r2SCAN+U gives V2O3F (space group P21, No. 4) a calculated bandgap of 0.00 eV. r²SCAN predicts that (N2H4)(Se2Br2)2 (space group P-1, No. 2) has a formation energy from the elements of -0.12 eV/atom. Measurements on CuO (C2/c) find a density of 6.4 g/cm³ (293 to 298 K). r²SCAN predicts that CuO (space group P42/m, No. 84) has a D_calc of 6.61 g/cm3. r²SCAN gives Na7O2Cl3 (space group I4/mmm, No. 139) a magnetic moment per atom of 0.00 μB/atom. r²SCAN gives GdMn3B2 (space group P6/mmm) a volume of 12.5 Å^3/atom. r²SCAN gives Ca2Ir2Si (space group C2/c, No. 15) a magnetic moment per atom of 0.00 μB/atom. HSE06 predicts that CsF2 (space group I4/mmm) has a calculated minimum direct energy gap of 2.80 eV. r2SCAN+U predicts that Rb2LiCoF6 (space group P-1, No. 2) has a volume of 14.1 Å^3/atom.